{"formula": "Ti2NAs", "sg": "R3m", "xc": "HSE06", "calculated electronic band gap [eV]": 0.00}
{"formula": "RbCl2F", "sg": "P4/mmm", "case": "uniaxially strained by +1% along [100]", "xc": "r2SCAN", "remark": "without LO-TO splitting", "highest phonon wavenumber at q = 0 (without LO–TO splitting) [cm⁻¹]": 446}
{"formula": "MoVN", "sg": "P3m1", "xc": "RPA@r2SCAN", "ΔE_f [eV/atom]": -0.51}
{"formula": "AuAlSe2", "sg": "I-42d", "xc": "r2SCAN", "density [g cm⁻³]": 6.547, "avg. NN distance r_NN [Å]": 2.458, "unit-cell edge length a [Å]": 5.897, "c-axis lattice parameter [Å]": 11.14, "average bond length from Au to its 4 closest atoms [Å]": 2.619}